missing O atom with 2 F atoms added, near the boundary of amorphous Al₂O₃ on amorphous In₃GaZn₂O₈, 2.6 Å into the amorphous In3GaZn2O8 from interface 1 / HISS (remark: one site in one model; shallow levels aren't counted) / stable charge across the gap of amorphous In3GaZn2O8: 0.00 e